monoclinic ordered Ga<sub>1.5</sub>Al<sub>0.5</sub>O<sub>3</sub> (Cm), under 4 GPa pressure by DFT (PBE) => volume per atom 10 Å³ per atom
TiMoSi2 (P21/m) by DFT (PBE) (remark: doubtful: it includes the strain energy of another functional's geometry) => formation energy -0.5 eV atom⁻¹